Calculated properties

Task: estimate the r²SCAN result for a Ga atom (neighbours O at 1.84, 1.87 and 1.93 Å; H at 1.58 Å; nearest metal In at 3.05 Å; 1.58 Å from the defect) at an O vacancy holding one H (charge +1; as H on metal; the missing O was bonded to 1 In, 2 Ga and 1 Zn; nearest metals Ga at 1.8 Å, In at 2.3 Å, Ga at 2.8 Å, Zn at 2.9 Å and Zn at 3.2 Å) in amorphous multicomponent oxide with In, Ga and Zn cations in a mole ratio of 1:4:1 (remark: such values missed their lab check; a learned potential made the glass).
Answer: quadrupole interaction constant C_Q of the ⁷¹Ga nucleus -17.5 MHz and EFG tensor asymmetry 0.86